Calculated properties

| compound | space group | case | method | remark | result |
|---|---|---|---|---|---|
| CaPt₃P | Pm | neutral Pt-site vacancy (VPt) (9-fold site), supercell size: 30 atoms, reference: pure elements | optB88-vdW | doubtful: it includes the strain energy of another functional's geometry | defect formation energy 1.10 eV |
| HgIn₄P₄S | R3m | - | PET-MAD-S 1.6 (machine-learned potential) | without LO-TO splitting | ω_max(Γ) 342 1/cm |
| KNaMoO₂F₄ | P4/nmm | (1 0 0) surface, 12.0-Å-thick slab | BLYP | doubtful: the cells may differ in a second way, such as a distortion that only some of them made, so their differences needn't come from the stated change | EA 3.56 eV |
| K₂SrBe₂F₈ | R3̄m | substitutional Ga impurity at the Be site (GaBe), 1 out of 8 | HSE | - | a-axis lattice constant 5.556 angstrom; unit-cell parameter c 20.57 angstrom; average distance from the dopant site to its 4 nearest neighbors 1.897 angstrom; atomic volume change ΔΩ/Ω_0 4.391 % |
| BeCu2Cl4 | I-42m | - | r²SCAN | - | a-axis lattice constant 5.377 angstrom; unit-cell parameter c 9.712 angstrom |
| NaPSe3 | P-1 | neutral Na vacancy, 30-atom cell, from the pure elements | AM05 | doubtful: it includes the strain energy of another functional's geometry | defect formation energy 2.76 eV |
| WCo₃Al₂ | P4/mmm | - | optB88-vdW | - | mean density of states in a window of roughly ±0.2 eV centred on E_F 0.466 states/eV per atom |
| Ta₉Nb₂ | C2/m | (1 0 0) surface, 7.7-Å-thick slab | PET-OMAD-S (machine-learned potential) | - | surface energy 2.72 J/m2 |
| MnGaSi | I4/mmm | (0 0 1) surface, 9.2-Å-thick slab | DFT-LDA | - | work function 3.81 eV |
| Sb2AsS2 | C2/m | Zn substituting for S (3-fold site), 12.5% Zn | evGW0@r2SCAN | - | computed width of the largest electronic gap close to E_F 0.845 eV; computed electronic gap between occupied and empty levels 0.845 eV |
| Ru3RhAl4 | Fmmm | - | GGA-PBEsol | doubtful | mean density of states in a window of roughly ±0.4 eV centred on E_F 0.589 states/eV per atom |
| Li₂NbO₃ | C2/m | (0 1 0) surface, 8.8-Å-thick slab | r2SCAN+D3(BJ)-ATM | - | EA 2.80 eV |
| CdZn₅S₅Se | R3 | neutral antisite Se on the Zn sublattice (SeZn) (site 2 of 3), supercell size: 24 atoms, reference: pure elements | r2SCAN+rVV10 | doubtful: it includes the strain energy of another functional's geometry | defect formation energy 3.74 eV |
| orthorhombic CuGeO3 | Pmma | P substituting for O (3-fold site), 1 in 24 | r2SCAN+D3(BJ) | not the ground state | largest atomic spin magnetic moment 0.716 μB |
| Hf3Ta2AlC2 | Cm | - | r²SCAN | - | computed energy gap 0.00 eV |
| Cr₂AgS₄ | I4₁/amd | substitutional Hg impurity at the Ag site (HgAg), 1 out of 4 | AM05 | - | mean density of states in a window of roughly ±0.4 eV centred on E_F 0.404 states/eV per atom; spin polarisation of the electronic states near the Fermi level 83.26 %; cell spin magnetic moment 21.05 μB; largest atomic spin magnetic moment 2.782 μB |
| YLuS₃ | Cmcm | (1 1 0) surface, 14.3-Å-thick slab | HSE | - | computed energy gap 1.66 eV |
| Y₂MnSe₂S₂ | Imma | - | PET-OMat-S (machine-learned potential) | - | bulk elastic modulus 58 GPa |
| MgCdSSe | P3m1 | neutral H at an interstitial site (Hᵢ), calculated in a cell of 48 atoms | HSE | doubtful | cell spin magnetic moment 0.500 μB; largest atomic spin magnetic moment 0.104 μB |
| Mn₂Fe₂Co₃ | I4/mmm | - | PET-OMat-S (machine-learned potential) | - | arithmetic mean of the Voigt and Reuss shear moduli 74.25 GPa; aggregate Young's modulus Y (VRH) 194.5 GPa; second-order elastic constant C11 223.4 GPa; second-order elastic constant C12 140.9 GPa; second-order elastic constant C13 149.1 GPa; second-order elastic constant C33 210.2 GPa |
| MgCd₄S₅ | R3m | - | HSE | - | a-axis lattice constant 4.132 angstrom; unit-cell parameter c 50.61 angstrom; mass density 4.221 g/cm³; average nearest-neighbour interatomic distance 2.517 angstrom; shortest nearest-neighbor distance 2.444 angstrom |
| Pt3Cu2Al10 | I4/mmm | neutral Al vacancy (next to 6 Al, 2 Cu and 2 Pt), 30-atom cell | GGA-PBEsol | - | mean density of states in a window of roughly ±0.4 eV centred on E_F 0.370 states/eV per atom |
| K₂NaInI₄ | P2/m | - | DD-RSH-CAM | - | computed width of the largest electronic gap close to E_F 4.441 eV; computed electronic gap between occupied and empty levels 4.441 eV |
| FePt₂Pd₂Ni₃ | P2/m | - | r²SCAN | - | net magnetization 0.88 Bohr magnetons per atom |